First-principles data

orthorhombic As2BaZn2, interstitial hydrogen / r2SCAN with HSE06 band edges / ε(+1/−1) − E_v: 0.24 eV / E_c − ε(+1/−1): 0.54 eV
LiO3Ta in Pnma, orthorhombic, tungsten replacing tantalum / HSE06 / ε(+1/0) − E_v: 3.17 eV / E_c − ε(+1/0): 1.07 eV / ε(0/−1) − E_v: 4.05 eV / E_c − ε(0/−1): 0.19 eV
Fe5K17O16(010) slab in Cm, monoclinic, K termination above K and O, from the bulk band edges / r2SCAN+U / CBM depth below vacuum: -0.59 eV
ordered MgTe0.75Se0.25(001) slab in P-4m2, tetragonal, a half-occupied layer of Mg termination above Te, Mg, Te, Mg and Se, from the bulk band edges / HSE06 / ionization energy: 6.09 eV
MgZnSe2 in P3m1, Li on Mg's site / r2SCAN+rVV10 with HSE06 band edges (remark: further charges may be stable) / ε(0/−1) − E_v: 0.56 eV / E_c − ε(0/−1): 2.22 eV
beta-Ga2O3 in C2/m, monoclinic, zinc–lithium defect pair (Zn_Ga–Li_i) / r²SCAN / E_bind for (Zn_Ga–Li_i)^+2 formed from Zn_Ga^+1 + Li_i^+1 (energy released on pairing): -0.01 eV / E_bind for (Zn_Ga–Li_i)^+1 formed from Zn_Ga^0 + Li_i^+1 (energy released on pairing): 0.29 eV / E_bind for (Zn_Ga–Li_i)^0 formed from Zn_Ga^-1 + Li_i^+1 (energy released on pairing): 0.76 eV
orthorhombic InO4V, interstitial hydrogen / DD-RSH-CAM / ε(+1/0) − E_v: 3.18 eV / E_c − ε(+1/0): 3.20 eV
double perovskite Ca2CrO6Sb, neutral antimony vacancy defect, Sb-rich regime / r2SCAN+U / net magnetic moment change Δμ: -5 Bohr magnetons
BiBrCdS2 in C2/m, monoclinic, sulfur vacancy defect, atomic position 4i: 0.36, 0, 0.95 / DD-RSH-CAM (remark: further charges may be stable) / ε(+2/0) − E_v: 1.79 eV / E_c − ε(+2/0): 1.07 eV
CNb(10-10) slab in P63/mmc, hexagonal, 0.5 Nb (out of CNb) termination above C (out of CNb), Nb (out of CNb), Nb0.5C (out of CNb) and CNb / r²SCAN / displacement of surface niobium atoms away from the middle of the slab: -0.31 Å
GeNbRh in F-43m, cubic, interstitial hydrogen, at the defect's most favorable μ limit / r2SCAN with HSE06 band edges / formation energy with the Fermi level at midgap: 1.28 eV
Cd3O5Si in P4/nmm, tetragonal, oxygen vacancy defect, 2c position, (x, y, z) = (0.25, 0.25, 0.89) / r2SCAN with HSE06 band edges (remark: further charges may be stable) / zero-phonon line energy E_ZPL for capture of a hole by the defect with charge +1: 1.93 eV / Franck-Condon shift d_FC for capture of a hole by a center of charge +1: 0.99 eV / mean phonon energy E_ph for capture of a hole by the +1 charge state: 33 meV / Huang–Rhys factor S (lower bound, hole capture, q = +1): 29.9 / classical barrier ΔE_b for non-radiative hole capture in the +1 charge state: 0.22 eV / E_em (radiative h⁺ capture, initial charge +1): 0.94 eV
PaRbS3 in Pm-3m, cubic, phosphorus replacing sulfur, at the defect's most favorable μ limit / r2SCAN+rVV10 with HSE06 band edges / E_f(q = +3, E_F = E_VBM): 0.18 eV / E_f(q = +2, E_F = E_VBM): 0.25 eV / E_f(q = +1, E_F = E_VBM): 0.81 eV / E_f(q = 0, E_F = E_VBM): 1.59 eV / E_f(q = -1, E_F = E_VBM): 2.44 eV
hexagonal GaN, lithium–lithium defect pair (Li_Ga–Li_i) / HSE06 / ε(+1/0) − E_v: 0.22 eV / E_c − ε(+1/0): 2.97 eV / ε(0/−1) − E_v: 0.58 eV / E_c − ε(0/−1): 2.61 eV
Ba2O4Ta in I4/mmm, tetragonal / r²SCAN / calculated energy gap including spin-orbit interaction: 0.00 eV
AgBS2 in R3c, rhombohedral, phosphorus replacing sulfur, Wyck. 18b, frac. coords. 0.13 0.02 0.12 / HSE06 (remark: further charges may be stable) / ε(0/−1) − E_v: 0.82 eV / E_c − ε(0/−1): 2.22 eV
Ga3Ti4Zn(111) slab in Fmmm, orthorhombic, Zn termination above Ti / r²SCAN / work function φ: 4.26 eV
NTi2Zn MAX phase(10-11) slab, a half-occupied layer of N termination above Zn / r²SCAN / work function φ: 3.83 eV
BiIrSe in P213, O on Se's site, in the growth that favours it most / r2SCAN with HSE06 band edges / formation energy with the Fermi level at midgap: 2.23 eV
GeMg2S4(121) slab in Pnma, orthorhombic, S termination above 2 S, from the bulk band edges / HSE06 / CBM depth below vacuum: 3.82 eV
CdS in P63mc, hexagonal, cobalt replacing cadmium, 2a position with (x, y, z) = (0, 0, 0) / r2SCAN+rVV10 with HSE06 band edges (remark: further charges may be stable) / unpaired electron count at charge +1: 4 / unpaired electron count at charge 0: 3
Al2Mg2Se5 in P-3m1, trigonal, nitrogen replacing selenium, defect at 2d (1/3, 2/3, 0.4), optimal synthesis conditions for its formation / r2SCAN+rVV10 with HSE06 band edges (remark: further charges may be stable) / formation energy with the Fermi level at midgap: 1.36 eV
AlCOSc in P63mc, hexagonal, interstitial hydrogen, at the defect's most favorable μ limit / r2SCAN with HSE06 band edges / E_f(q = +1, E_F = E_VBM): 0.24 eV / E_f(q = -1, E_F = E_VBM): 3.67 eV
As2O3 in P21/c, monoclinic / r2SCAN+rVV10 / exfoliation energy normalised by in-plane area: 17.4 meV/Å^2 / energy of exfoliation: 64 meV per atom / ionisation energy I of the free-standing layer: 6.31 eV / monolayer electron affinity: 1.93 eV